Simulation summary

barium bismuth niobium oxide Ba2BiNbO6 [R-3, no. 148], (10-14) face by r²SCAN+rVV10 → surface energy γ 0.83 J m⁻²